DFT results

Q: What does r²SCAN give for BaCu8As4 in I4/m?
A: The lowest plasmon is 13.60 eV and the width of hyperbolic range is 0.00 eV.

Task: estimate the r²SCAN result for ScNi₄Sb in #216.
Answer: lowest plasmon 14.91 eV